Calculated properties

At the DFT-HSE06 level, a carbon dopant on a selenium site (C<sub>Se</sub>) in monoclinic arsenic triselenide (site 4e (2 × As, mean bond length 2.41 Å)) (remark: a further charge may be stable; a lower state may be missing) shows a maximum stable charge state, q<sub>max</sub> of 0.00 e and a lowest stable charge state of -2 e.

At the DD-RSH-CAM level, a lithium dopant on a zinc site (Li<sub>Zn</sub>) in zinc telluride (remark: this method missed its lab check) shows a maximum stable charge state, q<sub>max</sub> of 0.00 e and a lowest stable charge state of -1 e.

According to r2SCAN with HSE06 band edges, titanium at an interstitial site (Ti<sub>i</sub>) in 3C-silicon carbide (F-43m) (remark: a lower state may be missing) has a maximum stable charge state, q<sub>max</sub> of 4 e and a lowest stable charge state of 0.00 e.

According to r2SCAN+rVV10 with HSE06 band edges, a boron dopant on an antimony site (B<sub>Sb</sub>) in aluminum antimonide (remark: a further charge may be stable) has a maximum stable charge state, q<sub>max</sub> of 0.00 e and a lowest stable charge state of -2 e.

At the DD-RSH-CAM level, silver at an interstitial site (Ag<sub>i</sub>) in anatase titanium dioxide (remark: a further charge may be stable; a lower state may be missing; this method missed its lab check) shows a maximum stable charge state, q<sub>max</sub> of 3 e and a lowest stable charge state of 0.00 e.

According to DD-RSH-CAM, a tin dopant on a niobium site (Sn<sub>Nb</sub>) in trigonal lithium niobate (remark: a charge may not be stable; this method missed its lab check) has a maximum stable charge state, q<sub>max</sub> of 3 e and a lowest stable charge state of -2 e.

According to DFT-HSE06, Cl on O's site in α-TeO2 (P41212) (remark: this method missed its lab check) has a maximum stable charge state, q<sub>max</sub> of 1 e and a lowest stable charge state of -1 e.

At the DFT-HSE06 level, oxygen at an interstitial site (O<sub>i</sub>) in wurtzite cadmium selenide (P6<sub>3</sub>mc) (remark: a lower state may be missing; this method missed its lab check) shows a maximum stable charge state, q<sub>max</sub> of 1 e and a lowest stable charge state of 0.00 e.

According to DFT-HSE06, phosphorus at an interstitial site (P<sub>i</sub>) in cubic cadmium sulfide (F-43m) (remark: a lower state may be missing; a further charge may be stable; this method missed its lab check) has a maximum stable charge state, q<sub>max</sub> of 3 e.

At the DD-RSH-CAM level, fluorine at an interstitial site (F<sub>i</sub>) in aluminum arsenide (remark: a lower state may be missing; this method missed its lab check) shows a maximum stable charge state, q<sub>max</sub> of 1 e and a lowest stable charge state of -1 e.

At the r2SCAN with HSE06 band edges level, a silver dopant on a zinc site (Ag<sub>Zn</sub>) in indium gallium zinc oxide (R3m) (remark: this method missed its lab check) shows a maximum stable charge state, q<sub>max</sub> of 1 e and a lowest stable charge state of -1 e.

According to DFT-HSE06, boron at an interstitial site (B<sub>i</sub>) in rutile magnesium fluoride (P4<sub>2</sub>/mnm) (remark: a lower state may be missing; this method missed its lab check) has a maximum stable charge state, q<sub>max</sub> of 3 e and a lowest stable charge state of -1 e.